Simulation summary

Formula, Case, Functional, Remark, Site-averaged magnitude of the ⁶⁷Zn NMR quadrupolar coupling C_Q (14 such Zn sites) [MHz], Minimum magnitude of the ⁶⁷Zn quadrupolar coupling constant C_Q over 14 sites where that atom is Zn [MHz], Maximum absolute nuclear quadrupole coupling constant C_Q of zinc-67 among 14 sites where that atom is zinc [MHz], "Site-to-site variation in the absolute ⁶⁷Zn quadrupole coupling constant C_Q (1σ, 14 zinc sites) [MHz]"
amorphous InGaZnO_x (In/Ga/Zn molar ratio 2/1/2), metal atom (of those within 4 Å) whose 1s level changes most at interstitial H (charge +1), r²SCAN, such values missed their lab check; a learned potential made the glass; some sites aren't minima in HSE06; some sites include a lasting rearrangement of the glass, 21.8, 11.7, 30.9, 5.7